Computed values

We ran DFT-r2SCAN on NiAuB [P4/nmm] and found that its ΔH_f is 0.12 eV atom⁻¹.

When CuBaCl4 [Cmc21] is calculated with r2SCAN+rVV10, the ΔH_f is -1.88 eV atom⁻¹.

When Fe3GaIr2O9 [P63/mcm] is calculated with DFT-r2SCAN, the ΔH_f is -1.34 eV atom⁻¹.

When MnFe3 [Fm-3m] is calculated with DFT-r2SCAN, the ΔH_f is 0.12 eV atom⁻¹.

When SiBi [P63/mmc] is calculated with DFT-r2SCAN, the ΔH_f is 0.23 eV atom⁻¹.

When MoN [P3m1] is calculated with DFT-r2SCAN, the ΔH_f is -0.50 eV atom⁻¹. In experiments on MoN (phase not stated), the formation enthalpy is -0.363 eV/atom.

When CdOI2 [Pc] (without spin polarization) is calculated with r2SCAN+rVV10, the ΔH_f is -0.66 eV atom⁻¹.

We ran DFT-r2SCAN on AlGaZnO4 [P4122] and found that its ΔH_f is -2.41 eV atom⁻¹.